crystal & space group & functional & result \\
\hline
Tl3SrGa3I8 (thallium strontium gallium iodide) & R-3m, #166 & r2SCAN+rVV10 & electrons per atom (filled shells, I 5p) 5.3; band centre from the valence band top (filled shells, I 5p) -2.33 eV \\
Ca4SbAs2 & I-42d, #122 & r2SCAN+rVV10 & electrons per atom (filled shells, Sb 5s) 1.8; band centre from the Fermi level (filled shells, Sb 5s) -8.30 eV; electrons per atom (filled shells, Sb 5p) 4.7; band centre from the Fermi level (filled shells, Sb 5p) -1.29 eV; electrons per atom (filled shells, As 4s) 1.8; band centre from the Fermi level (filled shells, As 4s) -9.44 eV \\
Cs2RbTl2Br7 (cesium rubidium thallium bromide) & I4/mmm, #139 & r2SCAN+rVV10 & electrons per atom (filled shells, Cs 5p) 6.0; band centre from the Fermi level (filled shells, Cs 5p) -8.25 eV; electrons per atom (filled shells, Rb 4p) 6.0; band centre from the Fermi level (filled shells, Rb 4p) -11.18 eV; electrons per atom (filled shells, Tl 6s) 1.5; band centre from the Fermi level (filled shells, Tl 6s) -5.35 eV \\
Ti2NiPtCu2Al2 & P-4m2, #115 & r²SCAN & electrons per atom (filled shells, Cu 3d) 9.7; band centre from the Fermi level (filled shells, Cu 3d) -3.52 eV; electrons per atom (filled shells, Al 3p) 2.8; band centre from the Fermi level (filled shells, Al 3p) -3.56 eV \\
Ti6Pd5Sn intermetallic & Cmmm, #65 & r²SCAN & electrons per atom (filled shells, Ti 3d) 2.9; band centre from the Fermi level (filled shells, Ti 3d) -1.70 eV; electrons per atom (filled shells, Pd 4d) 9.2; band centre from the Fermi level (filled shells, Pd 4d) -3.73 eV; electrons per atom (filled shells, Sn 5s) 1.4; band centre from the Fermi level (filled shells, Sn 5s) -8.32 eV \\
Ca5Sn2Te2 (calcium tin telluride) & Cmce, #64 & r2SCAN+rVV10 & electrons per atom (filled shells, Te 5p) 5.3; band centre from the valence band top (filled shells, Te 5p) -3.04 eV \\
Tl4CaU3O12 (thallium calcium uranium oxide) & Im-3m, #229 & r²SCAN & electrons per atom (filled shells, U 5f) 2.5; band centre from the valence band top (filled shells, U 5f) -2.08 eV; electrons per atom (filled shells, O 2p) 4.6; band centre from the valence band top (filled shells, O 2p) -2.27 eV \\
(C4H6O6)(C4H4N2) & P1, #1 & r2SCAN+rVV10 & electrons per atom (filled shells, C 2p) 2.5; band centre from the valence band top (filled shells, C 2p) -5.45 eV; electrons per atom (filled shells, H 1s) 0.6; band centre from the valence band top (filled shells, H 1s) -6.13 eV; electrons per atom (filled shells, O 2p) 4.7; band centre from the valence band top (filled shells, O 2p) -3.56 eV \\
Y4PdO7 & P-1 & r²SCAN & electrons per atom (filled shells, Y 4d) 1.2; band centre from the valence band top (filled shells, Y 4d) -2.73 eV; electrons per atom (filled shells, Pd 4d) 8.5; band centre from the valence band top (filled shells, Pd 4d) -2.28 eV; electrons per atom (filled shells, O 2p) 4.9; band centre from the valence band top (filled shells, O 2p) -2.30 eV \\
RbBa2Os3O12 (rubidium barium osmium oxide) & R-3m, #166 & r²SCAN & electrons per atom (filled shells, O 2p) 4.8; band centre from the Fermi level (filled shells, O 2p) -4.29 eV \\
BaZn2Ge2 (barium zinc germanide) & P4/nmm, #129 & r²SCAN & electrons per atom (filled shells, Ge 4p) 3.8; band centre from the Fermi level (filled shells, Ge 4p) -2.49 eV \\
Ca8Mg2Al intermetallic & Imm2, #44 & r²SCAN & electrons per atom (filled shells, Al 3p) 3.8; band centre from the Fermi level (filled shells, Al 3p) -1.07 eV \\
Ag2FeInO4 (silver iron indium oxide) & P-3m1, #164 & r2SCAN+U & electrons per atom (filled shells, In 5p) 0.7; band centre from the valence band top (filled shells, In 5p) -4.09 eV; electrons per atom (filled shells, O 2p) 5.1; band centre from the valence band top (filled shells, O 2p) -3.34 eV \\
Hf4VSn3 intermetallic & I4/mcm, #140 & r²SCAN & electrons per atom (filled shells, Sn 5p) 3.0; band centre from the Fermi level (filled shells, Sn 5p) -3.23 eV \\
V11W2 intermetallic & R-3m, #166 & r²SCAN & electrons per atom (filled shells, V 3d) 4.0; band centre from the Fermi level (filled shells, V 3d) -1.43 eV; electrons per atom (filled shells, W 5d) 5.0; band centre from the Fermi level (filled shells, W 5d) -2.11 eV \\
Ba2(TeO2)(TeO3) & Pm & r²SCAN & electrons per atom (filled shells, O 2p) 5.0; band centre from the valence band top (filled shells, O 2p) -4.01 eV \\
C4H12Cl3N4O2Rh & P-1, #2 & r2SCAN+rVV10 & electrons per atom (filled shells, Rh 4d) 7.5; band centre from the valence band top (filled shells, Rh 4d) -2.19 eV; electrons per atom (filled shells, C 2p) 2.5; band centre from the valence band top (filled shells, C 2p) -5.48 eV; electrons per atom (filled shells, O 2p) 4.2; band centre from the valence band top (filled shells, O 2p) -5.80 eV \\
HgScPuO6 (mercury scandium plutonium oxide) & P-31c, #163 & r²SCAN & electrons per atom (filled shells, Pu 5f) 4.7; band centre from the valence band top (filled shells, Pu 5f) -1.85 eV; electrons per atom (filled shells, O 2p) 4.6; band centre from the valence band top (filled shells, O 2p) -2.36 eV \\
CaIrIn intermetallic & Pnma, #62 & r²SCAN & electrons per atom (filled shells, Ir 5d) 8.5; band centre from the Fermi level (filled shells, Ir 5d) -1.97 eV; electrons per atom (filled shells, In 5s) 1.3; band centre from the Fermi level (filled shells, In 5s) -5.92 eV; electrons per atom (filled shells, In 5p) 2.2; band centre from the Fermi level (filled shells, In 5p) -3.00 eV \\
Sr2LaAl9 intermetallic & R-3m, #166 & r²SCAN & electrons per atom (filled shells, La 5d) 2.3; band centre from the Fermi level (filled shells, La 5d) -2.11 eV; electrons per atom (filled shells, La 4f) 0.2; band centre from the Fermi level (filled shells, La 4f) -1.36 eV; electrons per atom (filled shells, Al 3p) 2.3; band centre from the Fermi level (filled shells, Al 3p) -3.17 eV \\
Ag3AuSeS & I213 & r²SCAN & electrons per atom (filled shells, S 3p) 4.9; band centre from the valence band top (filled shells, S 3p) -3.43 eV \\
C14H12CoN8 & P-1, #2 & r2SCAN+rVV10 & electrons per atom (filled shells, H 1s) 0.7; band centre from the valence band top (filled shells, H 1s) -6.29 eV \\
La5Ge3F & I4/mcm, #140 & r²SCAN & electrons per atom (filled shells, La 5d) 2.0; band centre from the Fermi level (filled shells, La 5d) -1.87 eV; electrons per atom (filled shells, La 4f) 0.2; band centre from the Fermi level (filled shells, La 4f) -1.54 eV; electrons per atom (filled shells, Ge 4s) 1.4; band centre from the Fermi level (filled shells, Ge 4s) -7.96 eV \\
Ti4PdIn intermetallic & P4/mmm, #123 & r²SCAN & electrons per atom (filled shells, Ti 3d) 2.9; band centre from the Fermi level (filled shells, Ti 3d) -1.48 eV; electrons per atom (filled shells, Pd 4d) 9.2; band centre from the Fermi level (filled shells, Pd 4d) -4.07 eV; electrons per atom (filled shells, In 5s) 1.1; band centre from the Fermi level (filled shells, In 5s) -6.33 eV \\
Hf2NiB2 & Cmmm & r²SCAN & electrons per atom (filled shells, Hf 5d) 3.0; band centre from the Fermi level (filled shells, Hf 5d) -2.82 eV; electrons per atom (filled shells, Ni 3d) 8.7; band centre from the Fermi level (filled shells, Ni 3d) -2.30 eV; electrons per atom (filled shells, B 2p) 2.6; band centre from the Fermi level (filled shells, B 2p) -3.91 eV \\
Bi2TiO5 (bismuth titanium oxide) & Cmc21, #36 & r²SCAN & electrons per atom (filled shells, Bi 6s) 1.7; band centre from the valence band top (filled shells, Bi 6s) -7.90 eV; electrons per atom (filled shells, Bi 6p) 1.3; band centre from the valence band top (filled shells, Bi 6p) -3.32 eV; electrons per atom (filled shells, Ti 3d) 2.1; band centre from the valence band top (filled shells, Ti 3d) -3.07 eV \\
Ag2MgF4 (silver magnesium fluoride) & I4/mmm, #139 & r²SCAN & electrons per atom (filled shells, Ag 4d) 10; band centre from the valence band top (filled shells, Ag 4d) -0.63 eV; electrons per atom (filled shells, F 2p) 5.8; band centre from the valence band top (filled shells, F 2p) -3.50 eV \\
Zr2AgGa3 intermetallic & Cm, #8 & r²SCAN & electrons per atom (filled shells, Ga 4p) 2.4; band centre from the Fermi level (filled shells, Ga 4p) -3.24 eV \\
Rh3IrPt4 intermetallic & I4/mmm, #139 & r²SCAN & electrons per atom (filled shells, Rh 4d) 8.2; band centre from the Fermi level (filled shells, Rh 4d) -2.83 eV; electrons per atom (filled shells, Ir 5d) 7.8; band centre from the Fermi level (filled shells, Ir 5d) -3.37 eV; electrons per atom (filled shells, Pt 5d) 8.8; band centre from the Fermi level (filled shells, Pt 5d) -3.96 eV \\
KNa4SbO5 & C2/m, #12 & r²SCAN & electrons per atom (filled shells, O 2p) 5.2; band centre from the valence band top (filled shells, O 2p) -1.42 eV \\
TlPb2PuCl8 (thallium lead plutonium chloride) & P2/m, #10 & r2SCAN+U & electrons per atom (filled shells, Pu 6d) 1.7; electrons per atom (filled shells, Pu 5f) 5.2; band centre from the valence band top (filled shells, Pu 5f) -0.59 eV; electrons per atom (filled shells, Cl 3p) 5.4; band centre from the valence band top (filled shells, Cl 3p) -2.59 eV \\
La8ZnAl2 intermetallic & Immm, #71 & r²SCAN & electrons per atom (filled shells, Al 3p) 2.0; band centre from the Fermi level (filled shells, Al 3p) -1.45 eV \\